## AlAuSr2 in #11
r²SCAN results
ε″ (interband, 3 eV): 5.1
ε″ (interband, 5 eV): 4.7

## Ca3Mg4Rh4 in Immm
r²SCAN results
ε″ (interband, 3 eV): 12
ε″ (interband, 5 eV): 2.7

## Pd2MgY in #123
r²SCAN results
ε″ (interband, 0.5 eV): 53
ε″ (interband, 0.75 eV): 44
ε″ (interband, 1 eV): 22
ε″ (interband, 1.25 eV): 16
ε″ (interband, 1.5 eV): 12
ε″ (interband, 2 eV): 8.8

## Ga3Pt4Y2Si in #115
r²SCAN results
ε″ (interband, 3 eV): 9.6
ε″ (interband, 5 eV): 8.1

## LaSb in #123
r2SCAN+rVV10 results
ε″ (interband, 0.5 eV): 35
ε″ (interband, 0.75 eV): 25
ε″ (interband, 1 eV): 23
ε″ (interband, 1.25 eV): 12
ε″ (interband, 1.5 eV): 13
ε″ (interband, 2 eV): 16

## AuAgLaCa in #216
r²SCAN results
ε″ (interband, 3 eV): 6.1
ε″ (interband, 5 eV): 7.1

## Ca4RhPd in C2/c
r²SCAN results
ε″ (interband, 3 eV): 6.6
ε″ (interband, 5 eV): 3.9

## RuWV in #129
r²SCAN results
ε″ (interband, 0.5 eV): 53
ε″ (interband, 0.75 eV): 70
ε″ (interband, 1 eV): 73
ε″ (interband, 1.25 eV): 60
ε″ (interband, 1.5 eV): 57
ε″ (interband, 2 eV): 37

## Sn4Cu3IrCa2 in #115
r²SCAN results
ε″ (interband, 3 eV): 10
ε″ (interband, 5 eV): 7.2

## Ti8RhPd3 in P4/mmm
r²SCAN results
ε″ (interband, 0.5 eV): 56
ε″ (interband, 0.75 eV): 43
ε″ (interband, 1 eV): 37
ε″ (interband, 1.25 eV): 35
ε″ (interband, 1.5 eV): 35
ε″ (interband, 2 eV): 29

## CoS in P4/nmm
r2SCAN+rVV10 results
ε″ (interband, 0.5 eV): 15
ε″ (interband, 0.75 eV): 7.9
ε″ (interband, 1 eV): 6.1
ε″ (interband, 1.25 eV): 8.3
ε″ (interband, 1.5 eV): 13
ε″ (interband, 2 eV): 16

## Rh4ErB4 in #142
r²SCAN results
ε″ (interband, 0.5 eV): 87
ε″ (interband, 0.75 eV): 46
ε″ (interband, 1 eV): 25
ε″ (interband, 1.25 eV): 22
ε″ (interband, 1.5 eV): 26
ε″ (interband, 2 eV): 21

## Y3Rh2Pd in P4/mmm
r²SCAN results
ε″ (interband, 3 eV): 8.5
ε″ (interband, 5 eV): 8.7

## NiTeSe in #156
r2SCAN+rVV10 results
ε″ (interband, 3 eV): 8.0
ε″ (interband, 5 eV): 4.1

## DyCoSi2 in Cmcm
r²SCAN results
ε″ (interband, 3 eV): 12
ε″ (interband, 5 eV): 9.6

## FeMnCr6 in #123
r²SCAN results
ε″ (interband, 0.5 eV): 29
ε″ (interband, 0.75 eV): 28
ε″ (interband, 1 eV): 23
ε″ (interband, 1.25 eV): 19
ε″ (interband, 1.5 eV): 20
ε″ (interband, 2 eV): 24

## AlAuTa4C2 in #187
r²SCAN results
ε″ (interband, 3 eV): 18
ε″ (interband, 5 eV): 8.8

## MoTi3B4 in #6
r²SCAN results
ε″ (interband, 3 eV): 17
ε″ (interband, 5 eV): 11

## Cu3Pt2Sc4 in #164
r²SCAN results
ε″ (interband, 3 eV): 8.3
ε″ (interband, 5 eV): 9.6

## IrRu2W in #40
r²SCAN results
ε″ (interband, 3 eV): 40
ε″ (interband, 5 eV): 13

## Mg5CaBa4 in #123
r²SCAN results
ε″ (interband, 0.5 eV): 58
ε″ (interband, 0.75 eV): 35
ε″ (interband, 1 eV): 16
ε″ (interband, 1.25 eV): 9.8
ε″ (interband, 1.5 eV): 9.6
ε″ (interband, 2 eV): 13

## In2Cu5Ca in #71
r²SCAN results
ε″ (interband, 3 eV): 7.0
ε″ (interband, 5 eV): 4.5

## La8Ge3Se4S in #166
r2SCAN+rVV10 results
ε″ (interband, 0.5 eV): 3.6
ε″ (interband, 0.75 eV): 2.8
ε″ (interband, 1 eV): 5.2
ε″ (interband, 1.25 eV): 8.3
ε″ (interband, 1.5 eV): 8.8
ε″ (interband, 2 eV): 7.2

## TiFe4Sn in F-43m
r²SCAN results
ε″ (interband, 3 eV): 17
ε″ (interband, 5 eV): 7.4

## CuHoP2 in #129
r²SCAN results
ε″ (interband, 0.5 eV): 19
ε″ (interband, 0.75 eV): 21
ε″ (interband, 1 eV): 13
ε″ (interband, 1.25 eV): 11
ε″ (interband, 1.5 eV): 11
ε″ (interband, 2 eV): 11

## AuPtBaAs2 in #129
r²SCAN results
ε″ (interband, 0.5 eV): 37
ε″ (interband, 0.75 eV): 28
ε″ (interband, 1 eV): 32
ε″ (interband, 1.25 eV): 24
ε″ (interband, 1.5 eV): 19
ε″ (interband, 2 eV): 10

## AgPdLa2 in #38
r²SCAN results
ε″ (interband, 0.5 eV): 58
ε″ (interband, 0.75 eV): 39
ε″ (interband, 1 eV): 28
ε″ (interband, 1.25 eV): 22
ε″ (interband, 1.5 eV): 16
ε″ (interband, 2 eV): 12

## Nb4ZrHf in #216
r²SCAN results
ε″ (interband, 0.5 eV): 87
ε″ (interband, 0.75 eV): 44
ε″ (interband, 1 eV): 36
ε″ (interband, 1.25 eV): 32
ε″ (interband, 1.5 eV): 28
ε″ (interband, 2 eV): 35

## Au10Pd2Ba in #69
r²SCAN results
ε″ (interband, 3 eV): 11
ε″ (interband, 5 eV): 5.5

## Sr3InAlSn2 in Imm2
r²SCAN results
ε″ (interband, 3 eV): 12
ε″ (interband, 5 eV): 5.1

## In3Au2Sr3 in #63
r²SCAN results
ε″ (interband, 0.5 eV): 73
ε″ (interband, 0.75 eV): 46
ε″ (interband, 1 eV): 29
ε″ (interband, 1.25 eV): 18
ε″ (interband, 1.5 eV): 15
ε″ (interband, 2 eV): 15

## SnAgCu in #216
r²SCAN results
ε″ (interband, 3 eV): 17
ε″ (interband, 5 eV): 3.9